Computed values

We ran HSE06 hybrid DFT on Y3PSb2 (P-3m1) and found that its electronic DOS in a window of about ±0.2 eV centered on the Fermi energy is 0.111 states/eV per atom, its G_H is 46.47 GPa, its aggregate Young's modulus Y (VRH) is 114.6 GPa, its elastic tensor component C11 is 126.8 GPa, its elastic tensor component C12 is 36.87 GPa and its elastic tensor component C13 is 49.34 GPa.
We ran r2SCAN+SOC on Co2Pt7 intermetallic (P-31m, no. 162) and found that its electronic DOS in a window of about ±0.2 eV centered on the Fermi energy is 0.825 states/eV per atom, its largest local magnetic moment (spin contribution) is 2.212 Bohr magnetons and its largest single-atom μ_orb (magnitude) is 0.107 Bohr magnetons.
When terbium platinum carbide (TbPtC2) (Amm2, no. 38) is calculated with MS-B86bl, the electronic DOS in a window of about ±0.2 eV centered on the Fermi energy is 0.850 states/eV per atom, the average Fermi velocity is 1.254 10⁵ m/s, the spin polarisation of the electronic states near the Fermi level is -76.38 % and the largest local magnetic moment (spin contribution) is 5.683 Bohr magnetons.
When Al2GaP2As (I4mm, no. 107) is calculated with DFT (PBEsol), the electronic DOS in a window of about ±0.2 eV centered on the Fermi energy is 0.433 states/eV per atom.
We ran DFT (PBEsol) on B20 manganese silicide (P213, no. 198) (-1% biaxial strain in the (110) plane) and found that its electronic DOS in a window of about ±0.2 eV centered on the Fermi energy is 0.712 states/eV per atom, its spin polarisation of the electronic states near the Fermi level is -29.72 %, its largest local magnetic moment (spin contribution) is 0.914 Bohr magnetons, its elastic strain energy is 3.559 meV atom⁻¹ and its mean in-plane normal stress in the tension-positive convention is -4.926 GPa. Experimentally, unstrained MnSi (B20, P213) has an ordered moment of 0.4 μB (for Mn, approximate, helical ordered state).
When ordered Ge0.5Sn0.5STe (P-3m1, no. 164) is calculated with r2SCAN+rVV10, the electronic DOS in a window of about ±0.2 eV centered on the Fermi energy is 0.432 states/eV per atom.
We ran r2SCAN meta-GGA on Co6Cu (C2/m) and found that its electronic DOS in a window of about ±0.2 eV centered on the Fermi energy is 0.683 states/eV per atom, its spin polarisation of the electronic states near the Fermi level is -61.57 % and its largest local magnetic moment (spin contribution) is 1.887 Bohr magnetons.
When Pd2Co3Ni2 intermetallic (R3m, no. 160) is calculated with r2SCAN meta-GGA, the electronic DOS in a window of about ±0.2 eV centered on the Fermi energy is 1.059 states/eV per atom, the spin polarisation of the electronic states near the Fermi level is -72.67 % and the largest local magnetic moment (spin contribution) is 2.083 Bohr magnetons.
When VMoNi8 (Pmmm) is calculated with r2SCAN meta-GGA, the electronic DOS in a window of about ±0.2 eV centered on the Fermi energy is 1.412 states/eV per atom.
We ran r2SCAN+D3(BJ) on NiNO2F6 (Cmmm, no. 65) (on the lattice of PtNO2F6) (remark: doubtful: the average over energy may be far from the value at the Fermi level itself, and can even change the other way) and found that its electronic DOS in a window of about ±0.2 eV centered on the Fermi energy is 0.754 states/eV per atom.
When ordered V3Al0.5Ga0.5 (Amm2, no. 38) is calculated with DFT (PBEsol), the electronic DOS in a window of about ±0.2 eV centered on the Fermi energy is 0.763 states/eV per atom.
When CoPt6Sn (P4/mmm) (+1% biaxial strain in the (001) plane) is calculated with N12, the electronic DOS in a window of about ±0.2 eV centered on the Fermi energy is 1.143 states/eV per atom, the spin polarisation of the electronic states near the Fermi level is -31.97 %, the largest local magnetic moment (spin contribution) is 2.001 Bohr magnetons, the elastic strain energy is 2.224 meV atom⁻¹ and the mean in-plane normal stress in the tension-positive convention is 1.994 GPa.
When MnCo3Fe2Ni2 intermetallic (P-4m2, no. 115) is calculated with HSE06 hybrid DFT (remark: not the ground state), the electronic DOS in a window of about ±0.2 eV centered on the Fermi energy is 0.373 states/eV per atom, the spin polarisation of the electronic states near the Fermi level is -43.53 % and the largest local magnetic moment (spin contribution) is 3.687 Bohr magnetons.
When titanium zirconium tantalum selenide (TiZrTaSe6) (P3m1, no. 156) is calculated with GAM, the electronic DOS in a window of about ±0.2 eV centered on the Fermi energy is 0.408 states/eV per atom.
We ran r2SCAN meta-GGA on ordered Fe2NiIn0.5Ga0.5 (P-4m2, no. 115) (on the lattice of Fe4Ni2AlGa) and found that its electronic DOS in a window of about ±0.2 eV centered on the Fermi energy is 0.466 states/eV per atom, its spin polarisation of the electronic states near the Fermi level is -20.09 % and its largest local magnetic moment (spin contribution) is 2.854 Bohr magnetons.
We ran HSE06 hybrid DFT on Sr2NiAu intermetallic (P63/mmc, no. 194) and found that its electronic DOS in a window of about ±0.2 eV centered on the Fermi energy is 0.603 states/eV per atom.
We ran revTPSS on TiRhCu2 intermetallic (I4/mmm, no. 139) and found that its electronic DOS in a window of about ±0.2 eV centered on the Fermi energy is 0.410 states/eV per atom and its average Fermi velocity is 3.858 10⁵ m/s.
When Fe4Pt3Ni intermetallic (C2/m, no. 12) is calculated with DFT (PBEsol), the electronic DOS in a window of about ±0.2 eV centered on the Fermi energy is 0.660 states/eV per atom, the spin polarisation of the electronic states near the Fermi level is -31.03 % and the largest local magnetic moment (spin contribution) is 2.836 Bohr magnetons.
When Mn3Co4Pt intermetallic (P-4m2, no. 115) (+4.5% shear strain between [100] and [001]) is calculated with DFT (PBEsol) (remark: doubtful), the electronic DOS in a window of about ±0.2 eV centered on the Fermi energy is 1.095 states/eV per atom, the spin polarisation of the electronic states near the Fermi level is -40.99 %, the elastic strain energy is 15.10 meV atom⁻¹ and the shearing stress (τ) is 7.837 GPa.
When Mg2Sn4CN (P-3m1, no. 164) is calculated with DFT-LDA, the electronic DOS in a window of about ±0.2 eV centered on the Fermi energy is 0.399 states/eV per atom.
We ran DFT (PBEsol) on an ultrathin sheet of niobium molybdenum telluride (NbMoTe4) and found that its electronic DOS in a window of about ±0.2 eV centered on the Fermi energy is 0.774 states/eV per atom.
When ScTiPd (P-62m) (on the lattice of ScTiNi) is calculated with HSE06 hybrid DFT, the electronic DOS in a window of about ±0.2 eV centered on the Fermi energy is 0.441 states/eV per atom.
We ran HSE06 hybrid DFT on ZrMn4In intermetallic (F-43m, no. 216) (spins up-up-down-down) and found that its electronic DOS in a window of about ±0.2 eV centered on the Fermi energy is 0.610 states/eV per atom and its largest local magnetic moment (spin contribution) is 3.225 Bohr magnetons.
When PbRhO3 (P63/mmc) is calculated with r2SCAN meta-GGA, the electronic DOS in a window of about ±0.2 eV centered on the Fermi energy is 0.552 states/eV per atom.
We ran optB88-vdW on IrNi7 intermetallic (Fm-3m, no. 225) and found that its electronic DOS in a window of about ±0.2 eV centered on the Fermi energy is 1.857 states/eV per atom, its spin polarisation of the electronic states near the Fermi level is -46.94 % and its largest local magnetic moment (spin contribution) is 0.762 Bohr magnetons.
When Co3AgAl4 intermetallic (P3m1, no. 156) (on the lattice of Co3CuAl4) is calculated with r2SCAN meta-GGA, the electronic DOS in a window of about ±0.2 eV centered on the Fermi energy is 0.461 states/eV per atom, the spin polarisation of the electronic states near the Fermi level is -35.52 % and the largest local magnetic moment (spin contribution) is 1.798 Bohr magnetons.
When Ba2Pt3CuSn4 intermetallic (P-4m2, no. 115) (+4.5% uniaxial strain along [001], other dimensions held) is calculated with r2SCAN meta-GGA, the electronic DOS in a window of about ±0.2 eV centered on the Fermi energy is 0.511 states/eV per atom and the axial stress under uniaxial loading (tensile positive) is 4.607 GPa.
We ran HSE06 hybrid DFT on ZrWS3Se (Pm) (+3% uniaxial strain along [001]) and found that its electronic DOS in a window of about ±0.2 eV centered on the Fermi energy is 0.282 states/eV per atom.
We ran r2SCAN meta-GGA on MgZrSc5Sn (Amm2) and found that its electronic DOS in a window of about ±0.2 eV centered on the Fermi energy is 1.536 states/eV per atom.
When UPt4Cu (F-43m) is calculated with WC (remark: doubtful: the cells may be in different spin or electronic states, so their differences needn't come from the stated change), the electronic DOS in a window of about ±0.2 eV centered on the Fermi energy is 1.097 states/eV per atom.
When HfAg3 (Pm-3m) (on the lattice of VAg3) is calculated with rev-vdW-DF2, the electronic DOS in a window of about ±0.2 eV centered on the Fermi energy is 1.179 states/eV per atom and the average Fermi velocity is 3.201 10⁵ m/s.
We ran r2SCAN meta-GGA on 4H-elemental silver (+1.5% shear strain between [1-100] and [11-20]) and found that its electronic DOS in a window of about ±0.2 eV centered on the Fermi energy is 0.264 states/eV per atom, its average Fermi velocity is 14.41 10⁵ m/s, its elastic strain energy is 0.049 meV atom⁻¹ and its shearing stress (τ) is 0.252 GPa.